* AgBC4N4 (P-43m, No. 215), uniaxially strained by -3% along [001], zero transverse strain: r2SCAN energy relative to the unstrained cell 2.154 meV/atom, uniaxial stress, positive in tension -1.239 GPa